Computed values

[rev-vdW-DF2] HCOOH adsorbed on Ir(111) precovered with 7.8 Cl per nm², 1.03 nm² cell (remark: this method missed its lab check on clean surfaces; the search may have missed a lower arrangement of the layer; it binds differently on the clean surface): change in adsorption energy from the clean surface (positive if weaker) = 0.45 eV
[r2SCAN+rVV10//rev-vdW-DF2] Ru(CO)₃ on O-precovered Ru(0001) (7.9 O/nm²), 1.02 nm² cell (remark: the same calculation in rev-vdW-DF2 missed its lab check on clean surfaces; a ligand is bound by another atom than usual): change in adsorption energy from the clean surface (positive if weaker) = 1.61 eV
[RPBE//rev-vdW-DF2] CH₃ adsorbate on a C54-type TiSi₂(111) slab with Si termination and 1.7 preadsorbed C₆H₆ per nm², 1.82 nm² cell (remark: the same calculation in rev-vdW-DF2 missed its lab check on clean surfaces; the clean surface's cell may differ in width): change in adsorption energy from the clean surface (positive if weaker) = -0.02 eV
[optB88-vdW//rev-vdW-DF2] H2 adsorbed on Mo(110) precovered with 1.7 PhMe per nm², 1.75 nm² cell (remark: the same calculation in rev-vdW-DF2 missed its lab check on clean surfaces; it may split as it lands; the search may have missed a lower arrangement of the layer; the clean surface's cell may differ in width): change in adsorption energy from the clean surface (positive if weaker) = 0.05 eV
[rev-vdW-DF2] SiHI2 adsorbed on Si-terminated Mo3Si(110) precovered with 8.9 Cl per nm², 1.35 nm² cell (remark: this method missed its lab check on clean surfaces; the surface itself rearranges; an adsorbed state may be short-lived): change in adsorption energy from the clean surface (positive if weaker) = 2.64 eV
[optB88-vdW//rev-vdW-DF2] COOH coadsorbed with acac on Rh(211) (acac preadsorbed at 1.7 nm⁻²), 1.78 nm² cell, acac: acetylacetonate (remark: the same calculation in rev-vdW-DF2 missed its lab check on clean surfaces; the clean surface's cell may differ in width): change in adsorption energy from the clean surface (positive if weaker) = -0.32 eV